{"compound": "Ca2CuSe3", "space_group": "P21/c", "method": "r²SCAN", "net moment [μB per atom]": 0.00}